DFT results

According to r2SCAN, SrAgTeF (P4/nmm) has a cell volume per atom of 22.8 Å³ per atom.